| Compound | System | Theory | Remark | Result |
|---|---|---|---|---|
| free-standing (110) slab of tetragonal (P42/nmc) Hf0.5Zr0.5O2 with 6 cation layers | indexed on a 3.6 × 3.6 × 5.2 Å cell, Hf and Zr in alternate planes, with 4 H2O taken up on each face per 26 Å² cell | LDA on r²SCAN+rVV10 geometries | not checked against measurements | energy with respect to the bulk monoclinic (P21/c) phase and isolated H2O at 0 K -431.2 meV per cation; energy of the parent bulk crystal relative to the bulk monoclinic (P21/c) phase 84.7 meV per cation |
| free-standing (101) slab of tetragonal (P42/nmc) HfO2 with 5 cation layers | indexed on a 3.6 × 3.6 × 5.2 Å cell, with 2 H2O taken up on each face per 45 Å² cell | one-shot HSE06 on r²SCAN+rVV10 orbitals and geometries | not checked against measurements; it may have no barrier to the lower form; only metastable | energy with respect to the bulk monoclinic (P21/c) phase and isolated H2O at 0 K 220.0 meV per cation |
| free-standing (100) slab of polar orthorhombic (Pca21) ZrO2 with 6 cation layers | polar axis c, with 1 H2O taken up on each face per 26 Å² cell | one-shot HSE06 on r²SCAN+rVV10 orbitals and geometries | not checked against measurements | energy with respect to the bulk monoclinic (P21/c) phase and isolated H2O at 0 K 160.7 meV per cation; energy of the parent bulk crystal relative to the bulk monoclinic (P21/c) phase 62.4 meV per cation |